- hexagonal Zr$_5$Bi$_3$As (P6$_3$/mcm): PBE lattice parameter a 8.809 Å, c lattice constant 6.085 Å
- IrPd2NiGe2 (P-4m2), (001) surface, 12.7 Å film: r2SCAN vacuum work function 4.68 eV
- rhombohedral NaLiNb$_2$O$_6$ (R3m): LDA (remark: doubtful: it includes the strain energy of another functional's geometry) heat of formation -2.87 eV per atom
- rock-salt titanium monocarbide, neutral Ti vacancy, titanium-rich, 32 atoms/cell: PBEsol formation energy 9.08 eV
- orthorhombic Y$_2$InN$_3$ (Immm), neutral In vacancy, simulation box of 30 atoms: LDA (remark: doubtful: the moment doesn't fit the electron count, so bands are partly filled on this k-mesh) net spin magnetization integrated over the cell 1.964 Bohr magnetons, maximum site-projected spin moment 0.201 Bohr magnetons
- PdSi (Pmmn): PBEsol heat of formation -0.59 eV per atom [expt.: PdSi (Pnma): formation enthalpy -57.7 kJ/mol (298 K)]
- orthorhombic W$_2$S$_3$Se (Pmm2): r2SCAN calculated width of the largest electronic gap close to E$_F$ 1.044 eV, calculated gap between the highest occupied and lowest unoccupied levels 1.044 eV
- orthorhombic LiMg$_{14}$Sn (Amm2), neutral Mg vacancy (site 6 of 7), 32-atom supercell, elemental reference states: PET-MAD-S 1.6 (machine-learned potential) formation energy 0.87 eV
- (001) cubic PtBiTe surface (P2$_1$3), 10.2 Å thick film: PBEsol (remark: doubtful: it includes the strain energy of another functional's geometry) surface formation energy 0.65 J/m²
- Nb (niobium metal): MS2 DOS within ~0.2 eV of E$_F$ 1.487 states/eV per atom, average v$_F$ 5.716 10⁵ m/s
- tetragonal Ca$_4$In$_2$N (I4$_1$/amd), neutral In vacancy, simulation box of 28 atoms: PBEsol average outward breathing displacement of the defect's nearest neighbours 0.039 Å, max. displacement of host atoms 0.117 Å
- tetragonal NaLaHfSnO$_6$ (I$\bar{4}$): LDA (remark: doubtful) directionally averaged hole effective mass (harmonic mean) 1.727 m_0
- (001) cubic CsO$_4$Cl surface, 8.1 Å thick film: r2SCAN valence band maximum below the vacuum level 7.47 eV
- MnCoBiSb3 (Pm): PBEsol total magnetic moment per atom 0.37 Bohr magnetons per atom
- Ge$_2$AsP, isolated sheet: HSEsol (remark: doubtful) valence band maximum below the vacuum level 5.81 eV
- rhombohedral Li$_2$RhPtGa$_4$ (R$\bar{3}$m): r2SCAN volume 13.9 Å3/atom
- titania(B), (001) slab, 12.5 Å thick film: MACE-MPA-0+D3(BJ) (machine-learned potential) surface formation energy 0.65 J/m² [expt.: TiO2 (rutile, P42/mnm): mean surface energy 2.2 J/m² (calorimetry)]
- (110) chalcopyrite magnesium silicon nitride surface (I$\bar{4}$2d), 8.1 Å thick film: PBEsol valence band maximum below the vacuum level 5.35 eV
- orthorhombic In$_3$AlSb$_4$ (Pmm2): PBE volume 34.8 Å3/atom
- trigonal MgCdZnTe$_3$ (P3m1), neutral Cd self-interstitial, simulation box of 24 atoms: r²SCAN+D4 calculated width of the largest electronic gap close to E$_F$ 0.497 eV, calculated gap between the highest occupied and lowest unoccupied levels 0.225 eV
- (11$\bar{2}$0) rhombohedral Ti$_2$Pt$_2$GeSi surface (R3m), 8.3 Å thick film: PBEsol electron affinity (EA) 4.19 eV
- Mo$_2$Fe, (001)-oriented film, thickness ≈ 13 Å, indexed as {110} in the underlying cubic cell, Re substituted for the outermost Mo: PW91 calculated E$_g$ 0.00 eV
- orthorhombic SiGe (Imm2): CHGNet 0.3.0 (machine-learned potential) volume 23.2 Å3/atom
- Zr2NbC2N (P-3m1), (10-10) surface, 11.2 Å film: PBEsol surface formation energy 3.57 J/m²